Task: estimate the AM05 result for Sn_Al in scandium rhodium aluminum silicide (Sc3RhAl3Si2) (space group P-62m, no. 189) (1 in 9) (remark: doubtful: it includes the strain energy of another functional's geometry).
Answer: substitution energy E_sub 0.8 eV

Q: What does DFT-PBEsol give for Cr substituting for Pt in PtMn (space group P4/mmm) (1 in 16)?
A: The substitution energy E_sub is 1.5 eV.

Task: estimate the r2SCAN+D3(BJ) result for N_S (next to 2 Hf and 1 V) in hafnium zirconium vanadium sulfide (Hf2ZrVS8) (space group P2/m, no. 10) (1 in 16).
Answer: substitution energy E_sub 1.0 eV

Q: What does PET-MAD-S 1.6 (machine-learned potential) give for Ca substituting for Y (site 1 of 3) in Y3Sc2InN6 (space group C2) (1 in 9)?
A: The substitution energy E_sub is 2.1 eV.

Q: What does DFT (LDA) give for Ga_Si in Au2BaSe4Si (space group I222, no. 23) (1 in 4) (remark: doubtful: it includes the strain energy of another functional's geometry)?
A: The substitution energy E_sub is -0.6 eV.

Task: estimate the DFT-PBEsol result for Ga_B (3-fold site) in titanium boride (Ti3B4) (space group C2/m, no. 12) (1 in 20).
Answer: substitution energy E_sub 3.4 eV

Q: What does DFT (r2SCAN) give for Cu_Pd in Mg-Pd-Au compound MgPd3Au3 (space group P63/m, no. 176) (1 in 12)?
A: The substitution energy E_sub is 0.4 eV.

Q: What does DFT (r2SCAN) give for Sc_Ca (next to 4 As and 6 Pt) in calcium platinum arsenide (CaPtAs) (space group Pmc21, no. 26) (1 in 8)?
A: The substitution energy E_sub is 0.2 eV.

Q: What does DFT (LDA) give for As_Se in H2ILiSe (space group Pmma, no. 51) (1 in 8) (remark: doubtful: it includes the strain energy of another functional's geometry)?
A: The substitution energy E_sub is 1.7 eV.

Task: estimate the DFT-PBEsol result for Mo substituting for Ti in TiTa5 (space group P21/m) (1 in 4).
Answer: substitution energy E_sub -0.5 eV

Task: estimate the r2SCAN+SOC result for Mg_In in Ta-In compound Ta3In (space group Pm-3n, no. 223) (1 in 8).
Answer: substitution energy E_sub 1.0 eV

Task: estimate the DFT (r2SCAN) result for W_Nb in scandium niobium silicide (Sc2NbSi2) (space group P4/mbm, no. 127) (1 in 6).
Answer: substitution energy E_sub 0.5 eV

Q: What does r2SCAN+SOC give for Re substituting for Hf in rock-salt HfN (space group Fm-3m) (1 in 16) (remark: doubtful: it includes the strain energy of another functional's geometry)?
A: The substitution energy E_sub is 4.9 eV.

Q: What does PET-OMAD-S (machine-learned potential) give for P substituting for C (next to 3 Hf and 3 Zr) in Hf4Zr3C2N5 (space group Cm) (1 in 6)?
A: The substitution energy E_sub is 0.8 eV.

Task: estimate the DFT-PBEsol result for P substituting for O (site 3 of 3) in SrTeO3 (space group P21/c) (1 in 24).
Answer: substitution energy E_sub 5.0 eV

Task: estimate the PET-OMat-S (machine-learned potential) result for In substituting for Sn in Ca2Pt2Sn (space group C2/m) (1 in 6).
Answer: substitution energy E_sub 0.2 eV